First-principles data

r2SCAN+rVV10 run on triclinic CsPBr3 (space group #2) finished: 5p orbital population per Cs atom (occupied states) = 6.0, occupied Cs 5p band center relative to the valence band maximum = -7.17 eV, 3p orbital population per P atom (occupied states) = 2.9, 4p orbital population per Br atom (occupied states) = 5.4, occupied Br 4p band center relative to the valence band maximum = -2.30 eV
r²SCAN run on CuAg9Au2 (space group P-1) finished: 3d orbital population per Cu atom (occupied states) = 9.8, band center ε_3d − EF of occupied Cu states = -2.35 eV, 4d orbital population per Ag atom (occupied states) = 9.9, band center ε_4d − EF of occupied Ag states = -4.78 eV, 5d orbital population per Au atom (occupied states) = 9.8, band center ε_5d − EF of occupied Au states = -4.41 eV
r²SCAN run on orthorhombic Ti3PdPt2Zn2Al (space group #38) finished: 3d orbital population per Zn atom (occupied states) = 9.9, band center ε_3d − EF of occupied Zn states = -7.44 eV, 3p orbital population per Al atom (occupied states) = 2.5, band center ε_3p − EF of occupied Al states = -3.43 eV
r2SCAN+rVV10 run on cubic rubidium sodium indium chloride Rb2NaInCl6 (space group #225) finished: 4p orbital population per Rb atom (occupied states) = 6.0, occupied Rb 4p band center relative to the valence band maximum = -8.61 eV, 5s orbital population per In atom (occupied states) = 0.8, occupied In 5s band center relative to the valence band maximum = -6.19 eV, 5p orbital population per In atom (occupied states) = 1.4, 3p orbital population per Cl atom (occupied states) = 5.6